tetragonal BiHfZn (No. 129) / PET-OMat-S (machine-learned potential) / VRH shear modulus G: 22.63 GPa / VRH Young's modulus: 60.94 GPa / single-crystal elastic constant C11: 83.34 GPa / single-crystal elastic constant C12: 62.57 GPa / single-crystal elastic constant C13: 50.82 GPa / single-crystal elastic constant C33: 99.74 GPa
tetragonal GeTeTi (No. 129) / DFT (PBEsol) / VRH shear modulus G: 70.78 GPa / VRH Young's modulus: 172.1 GPa / single-crystal elastic constant C11: 176.0 GPa / single-crystal elastic constant C12: 72.87 GPa / single-crystal elastic constant C13: 61.69 GPa / single-crystal elastic constant C33: 164.6 GPa
tetragonal Ag2CuZr (No. 119) / PET-OMAD-S (machine-learned potential) / VRH shear modulus G: 24.15 GPa / VRH Young's modulus: 68.02 GPa / single-crystal elastic constant C11: 184.5 GPa / single-crystal elastic constant C12: 65.55 GPa / single-crystal elastic constant C13: 120.4 GPa / single-crystal elastic constant C33: 130.4 GPa
PbFCl-type OSZr / DFT (PBEsol) / VRH shear modulus G: 96.61 GPa / VRH Young's modulus: 246.5 GPa / single-crystal elastic constant C11: 294.2 GPa / single-crystal elastic constant C12: 137.3 GPa / single-crystal elastic constant C13: 117.8 GPa
orthorhombic AuBaSr3Zn (No. 25) / MACE-MPA-0 (machine-learned potential) / VRH shear modulus G: 7.34 GPa / VRH Young's modulus: 19.69 GPa / maximum zone-centre phonon frequency ω_max of the modelled cell: 111.7 cm⁻¹ / Poisson's ratio (Voigt–Reuss–Hill average): 0.340 / longitudinal sound velocity vl (polycrystalline): 2.583 km/s / transverse elastic wave velocity in the polycrystal: 1.271 km/s
orthorhombic BaNb2O6 (No. 55) / DFT (PBEsol) / VRH shear modulus G: 59.69 GPa / VRH Young's modulus: 154.7 GPa / Poisson's ratio (Voigt–Reuss–Hill average): 0.296 / longitudinal sound velocity vl (polycrystalline): 6.034 km/s / transverse elastic wave velocity in the polycrystal: 3.248 km/s / elastic Debye temperature θD: 451.5 K
trigonal CPbSi6 (No. 156) / PET-OMat-S (machine-learned potential) / VRH shear modulus G: 12.68 GPa / VRH Young's modulus: 35.13 GPa / single-crystal elastic constant C11: 87.72 GPa / single-crystal elastic constant C12: 32.45 GPa / single-crystal elastic constant C13: 29.55 GPa / single-crystal elastic constant C33: 99.97 GPa
tetragonal MoNbPd (No. 129) / PET-OMAD-S (machine-learned potential) / VRH shear modulus G: 66.19 GPa / VRH Young's modulus: 180.0 GPa / single-crystal elastic constant C11: 293.0 GPa / single-crystal elastic constant C12: 199.8 GPa / single-crystal elastic constant C13: 162.0 GPa / single-crystal elastic constant C33: 295.2 GPa
rhombohedral BaO3Ti (No. 160) / PET-OMAD-S (machine-learned potential) / VRH shear modulus G: 52.13 GPa / VRH Young's modulus: 135.8 GPa / single-crystal elastic constant C11: 251.9 GPa / single-crystal elastic constant C12: 73.30 GPa / single-crystal elastic constant C13: 37.16 GPa / single-crystal elastic constant C33: 236.2 GPa; vs experiment: BaO3Ti (P4mm): shear modulus 38 GPa (ceramic, 298 K, about 99% dense, ultrasonic), Young's modulus 110 GPa
D022 Pt3Ta (No. 139) / MACE-MPA-0 (machine-learned potential) / VRH shear modulus G: 113.3 GPa / VRH Young's modulus: 301.5 GPa / single-crystal elastic constant C11: 408.6 GPa / single-crystal elastic constant C12: 253.5 GPa / single-crystal elastic constant C13: 235.2 GPa / single-crystal elastic constant C33: 410.7 GPa
orthorhombic AuCaSr2 (No. 38) / PET-OMat-S (machine-learned potential) / VRH shear modulus G: 9.88 GPa / VRH Young's modulus: 25.44 GPa / Poisson's ratio (Voigt–Reuss–Hill average): 0.287 / longitudinal sound velocity vl (polycrystalline): 2.797 km/s / transverse elastic wave velocity in the polycrystal: 1.529 km/s / elastic Debye temperature θD: 147.8 K
tetragonal GaI5Na4 (No. 87) / MACE-MPA-0 (machine-learned potential) / VRH shear modulus G: 7.74 GPa / VRH Young's modulus: 19.99 GPa / Poisson's ratio (Voigt–Reuss–Hill average): 0.291 / longitudinal sound velocity vl (polycrystalline): 2.658 km/s / transverse elastic wave velocity in the polycrystal: 1.442 km/s / elastic Debye temperature θD: 145.7 K
cubic IrNb6Pt (No. 200) / PET-OMAD-S (machine-learned potential) / VRH shear modulus G: 81.61 GPa / VRH Young's modulus: 215.8 GPa / maximum zone-centre phonon frequency ω_max of the modelled cell: 271.1 cm⁻¹ / E_mix (ref. Nb3Pt and Nb3Ir, both Pm-3n): 0.706 meV atom⁻¹ / Poisson's ratio (Voigt–Reuss–Hill average): 0.322 / longitudinal sound velocity vl (polycrystalline): 5.164 km/s
cubic ordered SrS0.75Se0.25 (No. 221) / PET-OMAD-S (machine-learned potential) / VRH shear modulus G: 30.76 GPa / VRH Young's modulus: 76.13 GPa / single-crystal elastic constant C11: 112.2 GPa / single-crystal elastic constant C12: 16.40 GPa / single-crystal elastic constant C44: 22.69 GPa / Poisson's ratio (Voigt–Reuss–Hill average): 0.237
orthorhombic Ba2Rh2Zn (No. 71) / PET-OMat-S (machine-learned potential) / VRH shear modulus G: 17.94 GPa / VRH Young's modulus: 46.82 GPa / Poisson's ratio (Voigt–Reuss–Hill average): 0.305 / longitudinal sound velocity vl (polycrystalline): 3.016 km/s / transverse elastic wave velocity in the polycrystal: 1.598 km/s / elastic Debye temperature θD: 179.9 K
trigonal AgAl3Ti (No. 156) / PET-MAD-S 1.6 (machine-learned potential) / VRH shear modulus G: 44.58 GPa / VRH Young's modulus: 116.2 GPa / single-crystal elastic constant C11: 161.1 GPa / single-crystal elastic constant C12: 71.97 GPa / single-crystal elastic constant C13: 59.13 GPa / single-crystal elastic constant C33: 180.4 GPa